TiSn3S8 in R-3m (+1% biaxial strain in the (11-20) plane) was studied in MACE-MPA-0 (machine-learned potential), where its cell volume per atom equals 23 Å³ per atom.

Within rVV10, monoclinic Mo3Nb2Se10 in Cm (under biaxial strain of -1.2% in the (001) plane) is found to have a DOS within ~0.4 eV of E_F of 0.348 states/eV per atom, an E_strained − E_unstrained of 2.259 meV per atom and a direction-averaged in-plane stress σ_ip (positive for tension) of -1.438 GPa.

Within DFT (PBEsol), monoclinic GeO4Si in Cm (Cm atomic arrangement with 50% mixed pairs) is found to have a formation energy per atom of -2.3 eV/atom.

Within DFT (r2SCAN), Ru4CoIr7 in C2 (-2.4% uniaxial strain along [010]) is found to have a distance from ruthenium to the furthest atom in its first coordination sphere of 2.714 Å and an average Poisson strain of 0.536 %.

TeAsI in P21/m (-1.2% biaxial strain in the (100) plane) was studied in PBEsol+D3(BJ), where its harmonic mean of the directional hole effective masses equals 0.667 m₀.

orthorhombic Ag2AuBa3Mg6Pt3 in Fmm2 (under biaxial strain of +1.5% in the (010) plane) was studied in DFT (r2SCAN), where its cell volume per atom equals 25 Å³ per atom.

Rb3AgNa2Li2Te4 in Fmm2 was studied in hybrid DFT (HSE06), where its formation energy per atom equals -0.9 eV/atom.

Within hybrid DFT (HSE06), monoclinic HgMgSe4Zn2 in C2 is found to have a cell volume per atom of 25 Å³ per atom.